Within r²SCAN with a full core hole, an O atom (neighbours Ga at 1.82 Å (which has 4 O), In at 2.05 Å (5 O), In at 2.15 Å (6 O); 1.91 Å from the defect) at an O vacancy (charge +2; the missing O was bonded to 2 In, 1 Ga and 1 Zn; nearest metals In at 2.3 Å, In at 2.6 Å, Zn at 2.7 Å, Ga at 2.7 Å and In at 3.4 Å) in amorphous In-Ga-Zn-O (In:Ga:Zn = 2:3:1) (smeared by 1 eV, energy axis anchored to the peak position measured for ZnO) (remark: such values missed their lab check; a learned potential made the glass) is found to have a leading-edge position of the O K-edge XAS at σ_abs = 0.25 Mb of 531.84 eV, a centre of gravity of the oxygen K-edge X-ray absorption spectrum over 528–548 eV of 538.61 eV, a position of the 1st of 5 absorption peaks at the O K edge of 533.6 eV, a hν at the 2nd of 5 O K-edge absorption maxima of 535.2 eV, an O K-edge XAS peak energy E_peak (3rd of 5) of 538.8 eV and a 4th peak energy in O K-XANES (of 5 peaks) of 540.1 eV.
Within hybrid DFT (HSE06), near-interface N_O plus H in an a-HfO2/a-In3GaZn2O8 stack (distance from interface 1 into the amorphous In3GaZn2O8: 2.6 Å) (remark: one site in one model; the passivant doesn't stay bonded at the defect) is found to have a total spin magnetic moment (q = +1) of 1 μB and a highest Hirshfeld atomic spin density, on N, q = +1 of 0.76 μB.
Within PBEsol (partly with r²SCAN force constants) + T-matrix and Boltzmann transport, Na on Ge's site in diamond-cubic Ge in Fd-3m (charge -3, Na relaxed off the site, like an interstitial beside a vacancy, no free-carrier scattering, 1e20 defects/cm³, 300 K, relaxation-time approximation) (remark: the same calculation in r2SCAN missed its lab check on dopants that give free carriers; from a small supercell, whose images affect the defect strongly; the host's gap nearly or wholly closes in this functional; rough, as an atom is too loosely held to be harmonic; sensitive to a small gap between the defect's levels) is found to have an upper cutoff frequency for 50% of the cumulative phonon thermal conductivity of 0.75 THz and a phonon mean-free-path threshold below which 50% of heat conduction occurs of 870 nm.
B on Ga's site next to interstitial Ga in wurtzite GaN in P63mc (charge 0, spin 1/2, about Cs symmetry, nucleus: N with 4 Ga at 1.91 to 1.98 Å, 2.66 Å from the atom with the most spin, mean of 2 alike) was studied in r²SCAN on HSE06 geometries (remark: in a test radical the isotropic part was over 25% off the all-electron value), where its ¹⁴N isotropic hyperfine coupling constant equals 3.90 MHz and its nitrogen-14 anisotropic hyperfine parameter (A∥ − a)/2 equals 0.61 MHz.
Within RPBE//r²SCAN+rVV10, the reaction Te (adatom) + Sb (top layer) → Te (top layer) + Sb (adatom) (incorporation of an adatom) on clean GaSb(110) (1.58 nm² cell) (remark: not checked against measurements) is found to have an energy change on incorporation (negative if favorable) of -0.36 eV.
An iridium substitutional (Ir_C) in cubic diamond (C) (spin-polarized, total moment 1 μB at charge state 0 and 0 μB at charge state -1) was studied in DD-r²SCAN, where its charge-state transition level (−/0) referenced to the VBM equals 4.52 eV and its charge-state transition level (−/0) under the CBM equals 1.07 eV.
B_i diffusion in hexagonal Zr in P63/mmc, #194 was studied in r²SCAN+rVV10 on rescaled r²SCAN geometries (remark: the same calculation in r2SCAN missed its lab check on diffusivities), where its E_m in the (001) plane (w/o ZPE) equals 1.53 eV and its migration energy E_m within the (001) plane including r2SCAN ZPE equals 1.50 eV.
CHOH adsorbed on (10-15)-oriented Ru precovered with ethylbenzene at 1.8 × 10¹⁴ molecules/cm² (1.69 nm² cell, PhEt: ethylbenzene) was studied in RPBE//rev-vdW-DF2 (remark: the same calculation in rev-vdW-DF2 missed its lab check on clean surfaces), where its ΔE_form with CH4, H2O and H2 gases as the energy reference equals 1.70 eV.